| Crystal | Symmetry | Theory | Remark | Result |
|---|---|---|---|---|
| Cs4TlI3Cl2 | P1 | PET-OMat-S (machine-learned potential) | - | bulk modulus 9 GPa |
| BeMg₃S₄ (beryllium magnesium sulfide) | Cm, #8 | v2-sregTM | doubtful | mean electron effective mass 0.49 m_e |